DFT results

crystal & symmetry & system & theory & remark & result \\
\hline
WTl$_3$O$_3$F$_3$ & R3, No. 146 & - & BEEF-vdW & doubtful & hole mass (harmonic mean over directions) 1.471 m_e \\
BeMnS2 & I-42d & at 4.5 GPa & LAK & - & hole mass (harmonic mean over directions) 1.996 m_e; largest spin moment on one atom 4.305 μB; median energy of the optical transitions 7.492 eV \\
Cd$_2$Mg$_2$RbKCs$_2$Sb$_4$ & Fmm2, No. 42 & uniaxially strained by +1.2% along [100] & TASK & - & hole mass (harmonic mean over directions) 0.467 m_e \\
Al$_3$InP$_2$SbAs & Cm, No. 8 & (100) plane strained biaxially by -2% & PBEsol & - & hole mass (harmonic mean over directions) 0.235 m_e; energy relative to the unstrained cell 9.567 meV/atom; mean in-plane stress, positive in tension -3.147 GPa \\
SnB$_2$Te$_4$ & I422, No. 97 & - & PBEsol & - & hole mass (harmonic mean over directions) 0.300 m_e \\
C$_2$F$_3$N & Cmc2$_1$, No. 36 & at 3 gigapascals & TASK & doubtful & hole mass (harmonic mean over directions) 6.011 m_e \\
Pb$_3$Mg$_2$S$_3$Se$_2$ & R$\bar{3}$m, No. 166 & - & r²SCAN+SOC & - & hole mass (harmonic mean over directions) 0.235 m_e \\
TlHgKCl$_6$ & P312, No. 149 & - & HSE12s & doubtful & hole mass (harmonic mean over directions) 3.225 m_e \\
Ga$_2$S$_3$ & Cm, No. 8 & - & r²SCAN & doubtful & hole mass (harmonic mean over directions) 1.114 m_e \\
CaAu2GeS2Se2 & C2 & - & vdW-DF-cx & - & hole mass (harmonic mean over directions) 0.645 m_e \\
P$_2$WO$_6$ & C2/m, No. 12 & - & PBEsol & doubtful & hole mass (harmonic mean over directions) 2.100 m_e \\
BeCuGaTe3 & Cc & - & PBEsol & - & hole mass (harmonic mean over directions) 0.220 m_e \\
Ta$_2$SrO$_6$ & P$\bar{3}$1m, No. 162 & (10$\bar{1}$0) plane strained biaxially by +2.4% & PBEsol & doubtful & hole mass (harmonic mean over directions) 4.394 m_e \\
Ag$_2$CsBr$_3$ & Cmcm, No. 63 & - & rSCAN & - & hole mass (harmonic mean over directions) 1.181 m_e \\
SnGeSSe & Pm, No. 6 & +1.5% shear deformation between [100] and [001] & r²SCAN+rVV10 & - & hole mass (harmonic mean over directions) 0.774 m_e; energy relative to the unstrained cell 0.395 meV/atom; shear stress 0.333 GPa \\
La2SiO5 & C2/c & +3% biaxial strain in the (001) plane, other dimensions held & PBEsol & doubtful & hole mass (harmonic mean over directions) 2.580 m_e \\